Computed values

According to rev-vdW-DF2, solid Ti(C9H7)(NMe2)Cl2 (C9H7 has SMILES c1cc[c-]2cccc2c1) (molecular lattice, space group P212121, primitive-cell Z = 4) has a closest intermolecular Ti···C contact of 4.23 Å.